Calculated properties

| formula | space group | experimental value | theory | formation energy from the elements [eV/atom] |
|---|---|---|---|---|
| ScGaS2 | R-3m | - | r²SCAN | -1.41 |
| rhombohedral MgY4O4Se3 | No. 166 | - | r²SCAN | -3.10 |
| beta-trimagnesium diarsenide | - | Mg3As2 (cubic, Ia-3): formation enthalpy = -421 kJ/mol, or -0.873 eV/atom | HSE | -0.72 |
| cubic ThIrSb (thorium iridium antimonide) | No. 216 | - | GGA-PBE | -0.92 |